Computed values

Co3Ga2SnGe (space group C2/c) by HSE06 hybrid DFT (remark: doubtful: it includes the strain energy of another functional's geometry) → energy of mixing from Co3Ga2Ge2 and Co3Ga2Sn2 in the Immm structure -32.61 meV/atom